Computed values

| crystal | symmetry | functional | result |
|---|---|---|---|
| RhNbGe | Pnma, orthorhombic | HSE06 + SOC | undoped Seebeck coefficient (a, 300 K) 20 μV/K; undoped Seebeck coefficient (a, 600 K) 26 μV/K; undoped Seebeck coefficient (a, 900 K) 30 μV/K; undoped Seebeck coefficient (b, 300 K) 9 μV/K; undoped Seebeck coefficient (b, 600 K) 4 μV/K; undoped Seebeck coefficient (b, 900 K) 2 μV/K |
| Mn₂CaP₂ | I4/mmm, tetragonal | DFT-HSE06 | electronic permittivity 11.5; refractive index 3.40; birefringence 0.093; reflectance below the gap 0.297; electronic polarisability 17.0 Å³ per formula unit |